Simulation summary

We ran DFT-r2SCAN on CrN2 (P-6m2) and found that its electron polaron effective mass is 1.2 mₑ.